Computed values

- gas-phase dissociative ionization e⁻ + tmeda → (CH3)2NCHCH2N(CH3)2 + H⁺ + 2 e⁻, parent molecule: tetramethylethylenediamine: r2SCAN-D4//ωB97X-D3(BJ) thermochemical threshold at 0 K 17.16 eV
- Sc + Hf system (two neutral atoms in free space), head-on approach along the lowest potential curve found, at the stated c.m. energy: scalar-relativistic MP2 (remark: not checked against measurements; lacks spin-orbit coupling, which matters here; less sure, as one determinant describes the pair poorly; far from CCSD(T), as second order isn't enough) internuclear separation at closest approach for E = 3 eV 1.741 angstrom